DFT results

AlCuS2 (R-3m, No. 166), on the lattice of ScCuS2
functional: revTPSS
harmonic average of the effective mass of holes over crystal directions: 0.949 m_e
lab value: unstrained AlCuS2 (I-42d): hole mass 1.1 m_e (single crystal, heavy holes, topmost valence band V1, from exciton translation mass 1.0-1.3, exciton reflectivity analysis)